DFT results

Within r2SCAN meta-GGA, a (110) slab of Zn2I3Br3 (space group C2, #5) is found to have a γ_surf of 0.18 J/m^2.

Within r²SCANh, AcN (space group Fm-3m, #225) is found to have a magnetization M of 0.00 μB/atom.

KCuO2 (space group Cmcm, #63) (temperature: 300) was studied in Boltzmann equation in PET-MAD, on a structure that the potential relaxed and DFT didn't, where its coherence fraction κ_C/κ_L at 300 K (MLIP, BTE) equals 6.47 %, its four-phonon scattering fraction for heat-carrying phonons at 300 K (BTE, MLIP) equals 20.9 %, its Λ at κ_cum/κ_L = 0.5 (MLP-based phonon BTE, 300 K) equals 4.9 nm, its κ_ph(300 K) along a from Boltzmann transport with a machine-learned force field equals 1.03 W m-1 K-1, its lattice contribution to the thermal conductivity along b at 300 K (Boltzmann transport, ML interatomic potential) equals 1.31 W m-1 K-1 and its c-axis κ_lat at 300 K from Boltzmann transport with a machine-learned force field equals 9.05 W m-1 K-1.

Sc2HfS4 (space group C2/m, #12) was studied in r²SCAN+rVV10, where its formation energy equals -2.06 eV atom⁻¹.

Mn17Fe13O40 (space group P-1, #2) was studied in r²SCAN+U, where its magnetization M equals 0.19 μB/atom.

Ba4CoOs2O12 (space group R-3m, #166) was studied in Meep, on r²SCAN, where its 248 nm extinction ratio as a wire-grid polarizer equals 5.2 dB and its wire-grid polarizer transmittance at 248 nm equals 65 %.

CsZnSb (space group I4/mmm, #139) was studied in r²SCAN+rVV10, where its D_calc equals 3.42 g/cm^3, its formation energy ΔE_cp relative to the most competing phases equals 221 meV/atom and its E_coh equals 2.02 eV atom⁻¹.

Within r²SCAN+rVV10, KIn2Sb2 (space group R-3m, #166) is found to have a calculated band gap E_g of 0.00 eV.